| Crystal | System | Method | Remark | Result |
|---|---|---|---|---|
| niobium solute at the Σ5 (310)[001] coincidence-site-lattice symmetric tilt boundary in bcc molybdenum | solute coverage of one atom per 0.78 nm² | RPBE | only its sign in r2SCAN was checked against measurements | Rice-Wang change in work of separation per solute atom, solute at its most stable site on either fracture surface (negative if embrittling) -0.10 eV |
| Mn impurity at the Sigma 11 (332) symmetric tilt boundary about [1-10] in fcc Cu | solute coverage of one atom per 1.20 nm² | r²SCAN | only its sign was checked against measurements | Rice-Wang change in work of separation per solute atom, solute at its most stable site on either fracture surface (negative if embrittling) 0.08 eV; ΔW_sep per unit area with the solute on its preferred fracture surface, at the most stable site 0.01 J m⁻² |